DFT results

| Crystal | Method | Remark | Result |
|---|---|---|---|
| ZrBr4* + AlH2* → AlH2Br* + ZrBr3* on the Al-terminated (110) surface of D0₂₃ ZrAl3 | harmonic transition-state theory on rev-vdW-DF2 | this method missed its lab check on barriers | log10 k_fwd (s⁻¹ per site, unit coverages) at 200 °C 7.8; log10 k_fwd (s⁻¹ per site, unit coverages) at 300 °C 8.5; log10 k_fwd (s⁻¹ per site, unit coverages) at 400 °C 9.1; 300 °C reverse rate constant per site at unit coverages, log10(k/s⁻¹) 10.6 |
| the reaction SiH2OC(CH3)(CHC(CH3)(O))* → SiHOC(CH3)(CHC(CH3)(O))* + H* on Ir(100) | harmonic transition-state theory on r2SCAN+rVV10//rev-vdW-DF2 | the same calculation in rev-vdW-DF2 missed its lab check on barriers; the saddle is mainly another motion than the bond's breaking | log10 k_fwd (s⁻¹) at 200 °C 11.3; log10 k_fwd (s⁻¹) at 300 °C 11.6; log10 k_fwd (s⁻¹) at 400 °C 11.9; 300 °C reverse rate constant per site at unit coverages, log10(k/s⁻¹) -0.3 |